First-principles data

crystal, space group, system, functional, result, experiment
orthorhombic Ba5 Bi2 K1 Pt1, Immm, nonmagnetic calculation, r2SCAN+rVV10, density 6.12 g/cm³; cohesive energy 3.34 eV/atom; states at Fermi level 0.552 per eV per atom, -
KHTe2O6F2, P1, -, r2SCAN+rVV10, density 4.37 g/cm³; energy above competing phases 7 meV/atom; cohesive energy 3.76 eV/atom, -
rhombohedral La4 N3 O2 Sr1, R-3m, -, r2SCAN+rVV10, density 6.66 g/cm³; cohesive energy 6.13 eV/atom; states at Fermi level 0.17 per eV per atom, -
monoclinic Ag24 Ca7 F48 Pd1, Cm, -, DFT (r2SCAN), density 5.10 g/cm³; cohesive energy 3.59 eV/atom; states at Fermi level 0.147 per eV per atom, -
Pt3Cd2P, P4132, -, DFT (r2SCAN), density 14.16 g/cm³; energy above competing phases 82 meV/atom; cohesive energy 4.16 eV/atom; states at Fermi level 0.35 per eV per atom, -
tetragonal Al2 Ce1, I4_1/amd, -, DFT (r2SCAN), density 4.37 g/cm³; energy above competing phases 86 meV/atom; cohesive energy 4.15 eV/atom; states at Fermi level 0.88 per eV per atom, Al2 Ce1 (Fd-3m): density = 4.924 g/cm³ (X-ray density)
GaAl3Te6, P1, -, DFT (r2SCAN), density 4.66 g/cm³; energy above competing phases 14 meV/atom; cohesive energy 3.23 eV/atom, -
SmZnAsO, R-3m, -, hybrid DFT (HSE06), density 6.96 g/cm³; energy above competing phases 11 meV/atom, -
orthorhombic Se1 Sn2 Te1, Pmc2_1, -, r2SCAN+rVV10, density 6.13 g/cm³; energy above competing phases 22 meV/atom; cohesive energy 3.36 eV/atom, -
LiCa2CeSeS3, Pnma, -, DFT (r2SCAN), density 3.49 g/cm³; energy above competing phases 30 meV/atom; cohesive energy 4.85 eV/atom, -
trigonal Li1 Ni5 Sn3, P3m1, -, DFT (r2SCAN), density 8.67 g/cm³; energy above competing phases 182 meV/atom; cohesive energy 3.89 eV/atom; states at Fermi level 0.56 per eV per atom, -
Ni9Al6Si10, Imm2, -, DFT-PBEsol, density 4.94 g/cm³; energy above competing phases 21 meV/atom; states at Fermi level 0.23 per eV per atom, -
tetragonal TlInSe2, I4/mcm, -, r2SCAN+rVV10, density 7.11 g/cm³; energy above competing phases -41 meV/atom; cohesive energy 3.27 eV/atom, "density = 7.18 g/cm³ (tetragonal, single crystal, 293 K)"
monoclinic Ca1 Ga2 Ge1 O8 Pb1 Zn1, Pc, -, DFT (r2SCAN), density 5.64 g/cm³; energy above competing phases 62 meV/atom; cohesive energy 4.77 eV/atom, -
tetragonal Al1 Ba1 La1 O6 Ti1, P4mm, -, DFT (r2SCAN), density 6.25 g/cm³; energy above competing phases 31 meV/atom; cohesive energy 6.61 eV/atom, -
rhombohedral Li7 O6 Ta1, R3, -, DFT (r2SCAN), density 4.21 g/cm³; energy above competing phases 36 meV/atom; cohesive energy 4.94 eV/atom, -
rhombohedral C3 Sc3 Y1, R3c, -, DFT (r2SCAN), density 4.27 g/cm³; energy above competing phases 45 meV/atom; cohesive energy 6.12 eV/atom, -
hexagonal Ge2 Mo1, P6_222, -, DFT (r2SCAN), density 8.88 g/cm³; energy above competing phases 93 meV/atom; cohesive energy 4.51 eV/atom; states at Fermi level 0.07 per eV per atom, "Ge2 Mo1 (β, MoSi2 type, I4/mmm): density = 8.91 g/cm³ (X-ray)"
BaPdPtGe2, I-4m2, -, revTPSS, density 9.03 g/cm³; states at Fermi level 0.63 per eV per atom, -
hexagonal Hg3 N12 Nb13, P-6m2, -, DFT (r2SCAN), density 9.58 g/cm³; energy above competing phases 71 meV/atom; cohesive energy 6.17 eV/atom; states at Fermi level 0.16 per eV per atom, -
Ti10O19, P-1, -, DFT (r2SCAN), density 4.27 g/cm³; energy above competing phases 4 meV/atom; cohesive energy 6.77 eV/atom; states at Fermi level 0.24 per eV per atom, Ti10O19 (phase not stated): cohesive energy = 6.5508 eV per atom (0 K)
monoclinic Au1 Mo4 N2 Pd1, P2/m, -, DFT (r2SCAN), density 11.42 g/cm³; cohesive energy 5.21 eV/atom; states at Fermi level 0.491 per eV per atom, -
rhombohedral Be17 Nb2, R-3m, -, DFT (r2SCAN), density 3.35 g/cm³; energy above competing phases -34 meV/atom; cohesive energy 4.29 eV/atom; states at Fermi level 0.20 per eV per atom, "density = 3.28 g/cm³ (powder, pycnometry)"
orthorhombic Cs1 Mn1 N2, Cmce, -, DFT (r2SCAN), density 4.73 g/cm³; energy above competing phases 38 meV/atom; cohesive energy 3.74 eV/atom; states at Fermi level 0.24 per eV per atom, -